First-principles data

compound  symmetry  system  method  remark  result
tetragonal Sc3Rh2Pt (110) surface  P4/mmm, no. 123  9.1-Å-thick slab  HSE12  doubtful: it includes the strain energy of another functional's geometry  specific surface energy 1.6 J/m^2
monoclinic MoAl4  Cm, no. 8  bismuth incorporated on the molybdenum sublattice (Bi_Mo) (11-fold site), substitution level 1/6  r2SCAN+SOC  -  ΔE_sub 4.2 eV
rhombohedral Sc2IrNi3  R-3m, no. 166  -  PBEsol  -  volume per atom 14 Å3/atom
orthorhombic Y2Cu3Si  Fmmm, no. 69  neutral vacant copper site (Va_Cu) (site 1 of 2), 36-site supercell  HSE06  -  density of states N(E) averaged over approximately E_F ± 0.4 eV 0.475 states/eV per atom
monoclinic Au6Ag5Ge (010) surface  C2/m, no. 12  4.3-Å-thick slab  HSE06  -  calculated E_gap 0.0 eV
tetragonal Zr2PdH2 (100) surface  I4/mmm, no. 139  6.3-Å-thick slab  PBEsol  -  specific surface energy 1.9 J/m^2
monoclinic Y3Sc2Al2N7  C2/m, no. 12  oxygen incorporated on the nitrogen sublattice (O_N) (next to 3 Al and 3 Y), substitution level 1/21  PBEsol  doubtful  ΔE_sub -3.1 eV
orthorhombic BaSrSnO4  Cmcm, no. 63  lanthanum incorporated on the strontium sublattice (La_Sr), substitution level 1/6  r2SCAN  -  ΔE_sub 0.3 eV
tetragonal Ru2CuAl3 (100) surface  P4/nmm, no. 129  4.2-Å-thick slab  LDA  doubtful: it includes the strain energy of another functional's geometry  specific surface energy 2.4 J/m^2
tetragonal In4SnTe5  I4/mmm, no. 139  -  PBEsol  without LO-TO splitting  highest optical phonon frequency at Γ 118 cm^-1
trigonal In2GaP2As  P-3m1, no. 164  neutral vacant indium site (Va_In), 24-site supercell  HISS  -  density of states N(E) averaged over approximately E_F ± 0.4 eV 0.350 states/eV per atom
orthorhombic Cs2HgClBr3 (100) surface  Immm, no. 71  8.2-Å-thick slab  HISS+SOC  -  calculated E_gap 2.6 eV
monoclinic MgHg2Te3 (010) surface  Cc, no. 9  20.6-Å-thick slab  PBEsol+D3(BJ)  -  calculated minimum direct energy gap 0.818 eV
Pb4SnS3Se2  Imm2  (010) surface, 11.9 Å film  revTPSS  -  ionisation energy 4.3 eV
Ta2MoWS8  Pmm2  -  HSE06+D3(BJ)  -  volume per atom 18 Å3/atom
AlB2-type scandium diboride  -  lead incorporated on the scandium sublattice (Pb_Sc), dopant: Pb, 6.25%  PBEsol  -  density of states N(E) averaged over approximately E_F ± 0.4 eV 0.284 states/eV per atom
hexagonal SrNb6Sn6  P6/mmm, no. 191  neutral vacant tin site (Va_Sn) (site 1 of 3), 26-site supercell  r2SCAN  -  mean radial displacement of the defect's first coordination shell (positive outward) 0.037 angstrom; max. displacement of host atoms 0.111 angstrom
BaSr5TiO8  Immm  far pair  PBEsol  -  pair interaction energy (negative = attractive) -0.054 eV
Mg2CdHg4Te7  Cm  neutral Hg vacancy (site 1 of 4), 42-atom cell  r2SCAN  doubtful  calculated largest energy gap near the Fermi level 0.335 eV
orthorhombic InAlN2 (010) surface  Pna21, no. 33  16.6-Å-thick slab  PET-OMAD-S (machine-learned potential)  -  specific surface energy 1.8 J/m^2
monoclinic Zn8AlGa  C2/m, no. 12  -  PET-OMAD-S (machine-learned potential)  -  formation enthalpy 0.0 eV atom⁻¹
monoclinic Sc6As3SeS2  C2/m, no. 12  neutral scandium on the arsenic site (Sc_As) (site 2 of 2), supercell size: 36 atoms, reference: pure elements  HSE06  doubtful: it includes the strain energy of another functional's geometry  energy of formation 6.1 eV
tetragonal InGa2AlP4  P-42m, no. 111  -  r2SCAN  -  lattice parameter a 5.561 angstrom; c-axis lattice parameter 5.580 angstrom; density 3.899 g cm⁻³; average nearest-neighbor distance 2.395 angstrom; mean separation ⟨d⟩ between phosphorus and its 4 closest neighbors 2.412 angstrom
Ti2GaC MAX phase  -  thallium incorporated on the gallium sublattice (Tl_Ga), substitution level 1/8  r2SCAN  -  lattice parameter a 3.079 angstrom; c-axis lattice parameter 13.47 angstrom; mean distance between the dopant and its 12 nearest neighbours 2.990 angstrom; relative change in mean atomic volume 1.573 %